Computed values

- gaseous TaHCl3⁻, triplet, anion of: trichlorohydridotantalum: ωB97X-D3(BJ) Ta–H interatomic distance 1.788 angstrom, center–ligand internuclear distance R(Ta–Cl) 2.383 angstrom, chlorine–tantalum–chlorine angle 113 °, angle Cl-Ta-H 105 °
- gaseous TaHBr4: PBE0-D3(BJ) Ta-L bond length (L bound through H) 1.719 angstrom, shortest Ta-Br distance, centre to ligand 2.409 angstrom, longest Ta-Br bond length, centre to ligand 2.439 angstrom, IAO charge on the central Ta 1.04 e, Bader charge of the central Ta atom 2.25 e